Simulation summary

Within rev-vdW-DF2//r2SCAN+rVV10, the reaction HfCl4 → HfCl3* + Cl* at a full inhibitor layer of trimethoxy(phenyl)silane (bound by SiPh(OMe)3 + H* → SiC8H11O2* + CH4O; 2.5 per nm²) on amorphous HfO2 with 6.7 OH per nm² (1.19 nm² cell) (remark: not checked against measurements; an unconfirmed saddle; one patch of a glass that a learned potential made) is found to have a transition-state energy relative to the separated reactants of 1.22 eV, an activation energy from the adsorbed state of 1.95 eV and a TS energy on the inhibited surface relative to that on the uninhibited surface, each at its best site of 2.98 eV. O atom transfer from adsorbed OSiO to the Si-terminated (112) surface of tetragonal MoSi₂, leaving SiO* was studied in harmonic transition-state theory on optB88-vdW//rev-vdW-DF2 (remark: the same calculation in rev-vdW-DF2 missed its lab check on barriers; the surface itself rearranges), where its log10(kf/s⁻¹) at 200 °C equals 2.5, its log10(kf/s⁻¹) at 300 °C equals 4.4, its log10(kf/s⁻¹) at 400 °C equals 5.7 and its log10 of the reverse rate constant in s⁻¹ at 300 °C, per site at unit coverages equals 9.5. Within DFT-r2SCAN, nickel substituting for gallium (Ni_Ga) in GaN (gallium mononitride) (total magnetization (μB): 3 for q = 0, 2 for q = -1) (remark: this method missed its lab check) is found to have a (0/−) charge transition level above the VBM of 1.51 eV and a (0/−) charge transition level below the CBM of 0.86 eV. The reaction 1/2 H2(g) → H(surface) on H-adsorbed Al(111) (θ = 10.9 H/nm², initially adsorbate-free surface) (in-plane supercell area: 0.83 nm2) was studied in rev-vdW-DF2//r2SCAN+rVV10 (remark: r2SCAN+rVV10 missed its lab check; a rebuilt layer, which a real surface needn't reach), where its ΔEr averaged over coverage from 0 to this value equals 0.09 eV and its average ΔE of reaction over the coverage range from 7.3 per nm² to the present coverage equals 0.11 eV.